Simulation summary

With ωB97M-V//ωB97X-D3(BJ), we obtain for gaseous Ir(vtms)(CO) (name: carbonyl(vinyltrimethylsilane)iridium) (remark: not checked against measurements) an adiabatic electron affinity of 1.64 eV. With ωB97M-V//ωB97X-D3(BJ), we obtain for gaseous NbCl4(NMe3) (name: tetrachloro(trimethylamine)niobium) (remark: not checked against measurements) an adiabatic electron affinity of 2.38 eV. Calculations on gaseous MoCl2(NCMe) (name: (acetonitrile)dichloromolybdenum) with PBE0-D3(BJ)//ωB97X-D3(BJ) (remark: not checked against measurements; a ground state's spin is unsure; the ion may have a lower form) yield an adiabatic electron affinity of 1.68 eV. With PBE0-D3(BJ)//ωB97X-D3(BJ), we obtain for gaseous TiF4(CO) (name: carbonyltetrafluorotitanium) (remark: not checked against measurements) an adiabatic electron affinity (the anion is in loosely held pieces) of 1.56 eV and an anion vertical detachment energy (the anion is in loosely held pieces) of 2.70 eV.